First-principles data

amorphous SiO2 with 4.1 OH per nm², band of the antisymmetric C-H stretch of CH3 bonded to C (2 modes per cell) at the reacting site after the step O-H* + (O)2Hf(NEtMe)2* → (O)3Hf(NEtMe)* + HNEtMe (earlier: Hf(NEtMe)4 binds at O-H and loses NEtMe as HNEtMe, then the grafted group loses NEtMe as HNEtMe to another O-H), 1.5 nm² cell | DFT (PBEsol) (remark: not checked against measurements; one small patch, and a learned potential made the glass; the product may have lower forms; rough, from few k-points) | infrared intensity (per cell, summed over both in-plane directions): 22 km/mol